Formula	System	Theory	Remark	Result
surface reaction CHCC(ads) → CHC(ads) + C(ads) on Si-terminated PtSi(011) (lattice constants b < a < c)	-	r2SCAN+rVV10//rev-vdW-DF2	not checked against measurements	ΔrE for separately adsorbed species 1.37 eV
bare (111) face of copper	inhibitor layer of pinacolborane (bound by HBpin → BC6H12O2* + ½ H2), 1.48 nm² of surface per supercell	optB88-vdW//r2SCAN+rVV10	r2SCAN+rVV10 missed its lab check on layers' densities and losses	coverage-dependent reaction energy per added molecule (0 to 0.7 molecules per nm²) -0.27 eV; coverage-dependent reaction energy per added molecule (0.7 to 1.3 molecules per nm²) -0.44 eV; coverage-dependent reaction energy per added molecule (1.3 to 2 molecules per nm²) -0.42 eV; coverage-dependent reaction energy per added molecule (2 to 2.7 molecules per nm²) -0.46 eV; coverage-dependent reaction energy per added molecule (2.7 to 3.4 molecules per nm²) 2.81 eV
V_N defect in the interface region of Al2O3 on Al0.25Ga0.75N(0001)	depth 4.0 Å in Al0.25Ga0.75N from interface 1 (Ga-polar (0001) Al0.25Ga0.75N/Al2O3), site with 2 Al and 2 Ga neighbours	HISS	one site in one model; the same calculation in HSE06 missed its lab check	effective correlation energy U_eff at charge state +2 0.01 eV; effective correlation energy U_eff at charge state +1 2.81 eV; effective correlation energy U_eff at charge state 0 0.26 eV
fluorinated alpha-Al2O3(0001), 10.2 F/nm²	reaction AlI* + F* + HI(g) → AlI2* + HF(g) at a top Al atom (originally bonded to 3 F and 3 O), 1.37 nm² cell of a rebuilt version of the surface	RPBE//r2SCAN+rVV10	not checked against measurements; a state may be metastable; the starting site has a lower form; the surface has many rebuilt forms, and lower ones may exist	reaction energy of ligand uptake 0.45 eV